## interstitial-type H defect near the boundary of non-crystalline La2O3 on non-crystalline SiO2, 2.4 Å from interface 1 in a-SiO2, bonded to 1 O for q = +1 and to 1 Si for q = -1
DFT (r2SCAN) results
remark: one site in one model; shallow levels aren't counted; includes a wider rearrangement of the stack
most stable defect charge state with the Fermi energy at the amorphous La2O3 valence-band edge: 1 e
charge state of lowest formation energy at the conduction band minimum of amorphous La2O3: -1 e